{"formula": "Ba2GaNi", "sg": "Amm2", "xc": "r²SCAN+rVV10", "magnetic moment [μB per atom]": 0.00}
{"formula": "Rh3Bi2S2", "sg": "C2/m", "xc": "r²SCAN+rVV10", "magnetic moment [μB per atom]": 0.00}
{"formula": "CHf3S3", "sg": "P21/m", "xc": "r2SCAN meta-GGA", "magnetic moment [μB per atom]": 0.00}
{"formula": "disodium hexahydroxoplatinate (Na2Pt(OH)6)", "sg": "R-3", "xc": "r²SCAN+rVV10", "magnetic moment [μB per atom]": 0.00}